Ir(111) with a quarter monolayer of O adsorbed at fcc hollows in a (2×2) pattern, surface Ir atom (bonded to 9 Ir, and to N of the adsorbate; 1.1 Å below the adsorbate-free surface's top heavy atom) beside intact adsorbed HNMe2, surface coverage 0.98 nm⁻² by r²SCAN on r²SCAN+rVV10 geometries => Bader charge on Ir in the ground state 0.12 e, q_Bader(Ir) with the core hole (hole charge included) -0.05 e